Calculated properties

Q: What does SevenNet-l3i5+D3(BJ) (machine-learned potential) give for Bi4As2Se3 (P-3m1) (remark: without LO-TO splitting)?
A: The highest zone-center phonon is 184 cm-1.

Task: estimate the PBEsol result for trigonal BeHg₂ZnS₄ (P3m1) (remark: without LO-TO splitting).
Answer: highest zone-center phonon 589 cm-1

Q: What does HSE06 give for orthorhombic W₂Co (Cmmm) (remark: without LO-TO splitting)?
A: The highest zone-center phonon is 265 cm-1.

Task: estimate the r²SCAN result for monoclinic Ta₅W (C2/m) (remark: without LO-TO splitting).
Answer: highest zone-center phonon 170 cm-1

Task: estimate the r²SCAN result for orthorhombic Y₂NiAg (Amm2) (remark: without LO-TO splitting).
Answer: highest zone-center phonon 184 cm-1

Task: estimate the PBEsol result for Cs2KZrOH5 (I4mm) (+0.5% uniaxial strain along [100]) (remark: without LO-TO splitting).
Answer: highest zone-center phonon 1440 cm-1

Task: estimate the HSE06 result for BaMn2SbAs (I4mm) (remark: not the ground state; doubtful: it relaxed to a cell whose proportions differ from the given one's by over 8%; without LO-TO splitting).
Answer: highest zone-center phonon 200 cm-1

Q: What does r²SCAN give for hexagonal PtNi₅ (P6̄m2) (+1.5% isotropic strain within the (0001) plane) (remark: doubtful: the cells may be in different spin or electronic states, so their differences needn't come from the stated change; without LO-TO splitting)?
A: The highest zone-center phonon is 273 cm-1.

Task: estimate the PET-MAD-S 1.6 (machine-learned potential) result for orthorhombic Hg₄S₃Te (Amm2) (at the lattice parameters of Cd₄S₃Te) (remark: without LO-TO splitting).
Answer: highest zone-center phonon 275 cm-1

Q: What does HSE03+SOC give for ZnPtAs (F-43m) (on the lattice of MgPtAs) (remark: without LO-TO splitting)?
A: The highest zone-center phonon is 144 cm-1.

Q: What does PET-OMat-S (machine-learned potential) give for triclinic MgCdSn₂P₂As₂ (P1) (+1.5% [100] uniaxial strain) (remark: without LO-TO splitting)?
A: The highest zone-center phonon is 334 cm-1.

Q: What does PBEsol give for MgScNO (P4/mmm) (remark: without LO-TO splitting)?
A: The highest zone-center phonon is 541 cm-1.